Q: What does r2SCAN+U give for Np1 O6 Ti2 (C2/m, #12)?
A: The site moments (Np) is 2.62 μB.

Q: What does r2SCAN+rVV10 give for I4 Pu1 Rb1 (C2/m, #12)?
A: The nearest neighbours (Pu–I) is 3.05 Å and the nearest neighbours (Rb–I) is 3.64 Å.

Task: estimate the r²SCAN result for TaNi4Rh (F-43m).
Answer: theoretical band gap 0.0 eV

Q: What does r²SCAN give for glaserite-type K₃YbV₂O₈?
A: The field gradient Vzz (V) is -2.71 ×10²¹ V/m², the field gradient's asymmetry (V) is 0.00, the quadrupole coupling size (V) is 3.41 MHz and the highest NQR line (V) is 0.731 MHz.

Q: What does r2SCAN+U give for Cr1 F6 In2 K1 (Pnnm, #58)?
A: The mean electron effective mass is 1.30 electron masses.

Task: estimate the r²SCAN result for rhombohedral Ba₂BiTaO₆.
Answer: mean Bader charge (Ba) 1.59 e, mean Bader charge (Bi) 1.94 e, mean Bader charge (Ta) 2.98 e and mean Bader charge (O) -1.35 e

Q: What does r2SCAN+rVV10 give for As1 Te4 V1 (C2/m, #12)?
A: The site moments (V) is 1.70 μB and the site moments (As) is 0.05 μB.

Task: estimate the r²SCAN result for Ba2Sc2O5 (Pbam).
Answer: electron density of states mass 1.1 m_e, effective density of conduction states at 300 K 3e+19 per cm³, distance to the next conduction band 0.04 eV, hole mass 5.2 m_e, hole density of states mass 7.9 m_e and effective density of valence states at 300 K 5.5e+20 per cm³

Q: What does r2SCAN+rVV10 give for C₁₆H₁₈N₂O₃S (P1̄, #2)?
A: The hole mass (at 16° from the normal to the bc plane) is 9.3 m_e and the hole mass (along b) is 16 m_e.

Task: estimate the r²SCAN result for Sc3Zn2Ga (P-3m1).
Answer: interband ε2 (3 eV) 13 and interband ε2 (5 eV) 7.5

Task: estimate the HSE06 result for RbCoMnCl6 (P1).
Answer: theoretical least direct gap 1.81 eV

Task: estimate the r2SCAN+rVV10 result for Ba3 S4 Sn1 Te1 (Cmcm, #63).
Answer: field gradient Vzz (Sn) 1.75 ×10²¹ V/m², field gradient's asymmetry (Sn) 0.53, field gradient Vzz (Te) 1.71 ×10²¹ V/m² and field gradient's asymmetry (Te) 0.30

Task: estimate the r2SCAN+U result for Fr4NpF10 (I4/m).
Answer: field gradient Vzz (Fr) 16.7 ×10²¹ V/m² and field gradient's asymmetry (Fr) 0.31

Task: estimate the r2SCAN + spin-orbit coupling result for C₂₆H₄₈Cl₂P₂Pd (P1, #1).
Answer: valence spin splitting 6 meV, valence spin splitting coefficient α 0.07 eV Å and conduction spin splitting 0.00 meV

Q: What does r2SCAN+rVV10 give for 4Hc-tantalum diselenide?
A: The states at Fermi level with spin-orbit coupling is 0.51 per eV per atom.

Q: What does r2SCAN+rVV10 give for Au1 I4 Li3 (Pmn2₁, #31)?
A: The nearest neighbours (Li–I) is 2.73 Å and the nearest neighbours (Au–I) is 2.74 Å.